Calculated properties

Formula	Case	Theory	Remark	NQCC C_Q for ¹⁷O [MHz]	EFG tensor asymmetry
a-InGaZnO4 cooled at a rate of 3 × 10¹² K/s	O atom (bonded to 1 In, 2 Ga and 1 Zn; 3.20 Å from the defect) at an O vacancy holding one H (charge +1; as H on metal; the missing O was bonded to 3 In; nearest metals In at 2.1 Å, In at 2.1 Å, In at 2.2 Å, Zn at 2.9 Å and Ga at 3.4 Å)	r²SCAN	such values missed their lab check; a learned potential made the glass; the sign means little, as η is near 1	1.61	0.97